Simulation summary

monoclinic KLiZn3O4 (Cm, monoclinic), (001) biaxial strain, ε = +0.5%
functional: SG4
electron effective mass: 0.28 electron masses

monoclinic Ta2O5 (C2/m, monoclinic), +4.5% shear, axes [001] and [010]
functional: r2SCAN
remark: doubtful: it relaxed to a cell whose proportions differ from the given one's by over 8%
calculated band gap: 3.59 eV
measured: unstrained Ta2O5 (phase not stated): band gap = 4.1 eV (approximate value)

tetragonal PbCdSn2Se4 (I4/mmm, tetragonal)
functional: PBEsol
density of states within about 0.2 eV of the Fermi level: 0.083 states/eV per atom

ZrSc2Pt3Hg3 (Amm2)
functional: HSE06
volume: 19.2 Å³ per atom